Simulation summary

RuNiSi in P3m1, Zn substituting for Ni (next to 3 Ni, 6 Ru and 5 Si), 1 in 12; PET-OMat-S (machine-learned potential); energy of substitution 1.12 eV
Pt5V4Nb in P4/mmm; r2SCAN; a 2.708 angstrom; lattice parameter c 19.69 angstrom; ρ_calc 14.63 g cm⁻³; mean nearest-neighbor separation 2.704 angstrom; shortest interatomic contact 2.698 angstrom
MoUN4 in P4/mmm; r2SCAN; near-Fermi-level density of states (DOS, window half-width ≈ 0.4 eV) 0.515 states/eV per atom; largest normal-mode wavenumber at the simulation cell's Brillouin-zone center 725.1 cm⁻¹
Sc6Te2Se in C2/m, (010) surface, 7.6 Å film; r2SCAN; surface energy per unit area 1.15 J m⁻²
Cu2CaS2 in P-3m1, As on the S site, substitution level 1/18; r2SCAN; a 3.899 angstrom; lattice parameter c 6.541 angstrom; average bond length at the dopant site (4 nearest neighbors) 2.379 angstrom; volume change per atom 0.798 %
ZnCd4Te5(010) surface in Cm, 6.8 Å thin film; N12; theoretical minimum direct energy gap 1.571 eV [observed: Cd0.8Zn0.2Te (alloy, F-43m): optical gap 1.57 eV (300 K, transmission cut-on energy, optical transmission)]
PdTa2S6 in C2/m, Br on the S site (site 2 of 3), substitution level 1/18; HSE06+D3(BJ); near-Fermi-level density of states (DOS, window half-width ≈ 0.4 eV) 0.114 states/eV per atom
Sc3C2 in P-3m1, neutral C vacancy defect, 35-atom supercell; rMS-RPBEl; near-Fermi-level density of states (DOS, window half-width ≈ 0.4 eV) 0.453 states/eV per atom
Zn2Pt2Ti(001) surface in C2/m, 4.4 Å thin film; PBEsol; surface energy per unit area 1.60 J m⁻²
AlIn5P2As4 in P3m1, Ti on the In site (site 2 of 5), x_Ti = 5%; HSE06 (remark: doubtful); theoretical width of the largest electronic gap close to E_F 0.972 eV
Sn3MgCa4 in C2/c; HSE03; near-Fermi-level density of states (DOS, window half-width ≈ 0.4 eV) 0.582 states/eV per atom
Mo2GaC, (10-10) film, about 8 Å thick, with Sn for the outermost Ga; WC; near-Fermi-level density of states (DOS, window half-width ≈ 0.2 eV) 0.677 states/eV per atom
AlSc3Te6 in R-3; r2SCAN; conduction-band effective mass 0.56 m_e
Cu3AgPt in I4mm, neutral Ag antisite on the Pt site, 25-atom supercell; HSE06 (remark: doubtful); near-Fermi-level density of states (DOS, window half-width ≈ 0.4 eV) 0.277 states/eV per atom
FeSi-type RuSi in P2_13, Au on the Si site, substitution level 1/16; r2SCAN; energy of substitution 3.67 eV
SnS2 in R-3m, Lu substituting for Sn (site 1 of 2), 1 in 12; r2SCAN+rVV10; a 3.683 angstrom; lattice parameter c 52.94 angstrom; average bond length at the dopant site (6 nearest neighbors) 2.638 angstrom; volume change per atom -0.276 %
ZrHfO4 in I4_1/amd, neutral Zr antisite on the Hf site, 24-atom supercell; evGW@r2SCAN; theoretical width of the largest electronic gap close to E_F 5.358 eV; theoretical ε(lowest unoccupied) − ε(highest occupied) 5.358 eV
cubic perovskite SrSiO3, Cu on the Si site, substitution level 1/8; mTASK (remark: doubtful: the moment doesn't fit the electron count, so bands are partly filled on this k-mesh); net spin magnetization integrated over the cell 2.335 Bohr magnetons; highest spin magnetic moment among all atomic sites 0.998 Bohr magnetons
Pt4RhCr in Cm; PBEsol; theoretical band gap E_g 0.00 eV
TlMnCl3 in Pnma, (001) surface, 7.2 Å film; HSE12s; magnetic moment per atom 1.00 μB per atom
CaFAt, Lu substituting for Ca in a sheet, 1 in 8; HSE06 (remark: doubtful); ionization potential 2.65 eV
Ta5W4Zn in P4/mmm; PBEsol (remark: without LO-TO splitting); maximum zone-center phonon frequency (no LO-TO splitting) 202 cm⁻¹
Rh6ScAs4 in P-6m2, neutral Rh vacancy defect (4-fold site), 33-atom cell, chemical potentials of the pure elements; optPBE-vdW (remark: doubtful: it includes the strain energy of another functional's geometry); formation energy 0.28 eV
Bi4GaIn3 in P-43m; LDA; near-Fermi-level density of states (DOS, window half-width ≈ 0.4 eV) 0.469 states/eV per atom